| Compound | Symmetry | Theory | Refractive index for 589 nm light polarised parallel to the c-axis | Refractive index at 589 nm normal to the bc plane | Refractive index for 589 nm light polarised parallel to the b-axis |
|---|---|---|---|---|---|
| Sn(NH2)2F2 | C2/m | r²SCAN+rVV10 shifted to the HSE06 gap | 1.62 | 1.64 | 1.74 |